Q: What does rev-vdW-DF2 give for solid Ga(C8H19N2)Cl2 (C8H19N2 has SMILES CN(C)CC[N-]C(C)(C)C) (molecular crystal, space group P21, 2 formula units per primitive cell, hypothetical packing copied from the Al analogue) (remark: this method missed its lab check on differences between like compounds; this functional's sublimation energies depend on the pseudopotentials)?
A: The sublimation energy at 0 K without ZPE is 117.6 kJ mol⁻¹, the enthalpy of sublimation at 298 K, estimated as the static sublimation energy minus 2RT is 112.7 kJ mol⁻¹, the static sublimation energy without molecular relaxation is 122.4 kJ mol⁻¹ and the monomer relaxation energy E(optimized) − E(crystal geometry) is -4.7 kJ mol⁻¹.

Task: estimate the PBE0-D3(BJ)//ωB97X-D3(BJ) result for the formation of RhH(CH3O)(acac) from Rh(acac) and CH3OH via gas-phase oxidative addition (acac: acetylacetonate) (remark: the same calculation in ωB97M-V missed its lab check on activation energies; a ground state's spin is unsure).
Answer: TS enthalpy relative to isolated reactants (triplet surface, T = 298 K) 37.1 kJ mol⁻¹

Task: estimate the DFT-LDA result for wurtzite GaN with Gd on 33.3% of the cation sites ((0001) film at 0% biaxial strain, one quasi-random Ga32Gd16N48 cell, single domain) (remark: not checked against measurements).
Answer: stress-form piezoelectric constant (e33) 1.69 C/m2, stress-form piezoelectric constant (e31) -0.70 C/m2, stress-form piezoelectric constant (e15) -0.38 C/m2 and e31,eff of a substrate-clamped thin film -1.61 C/m2

Task: estimate the PBE0-D3(BJ)//ωB97X-D3(BJ) result for the gas-phase proton-transfer reaction WF6 + HI → WF5I + HF (remark: the same calculation in ωB97M-V missed its lab check on transition metals' reaction enthalpies).
Answer: ΔH_rxn at 298 K 50.8 kJ mol⁻¹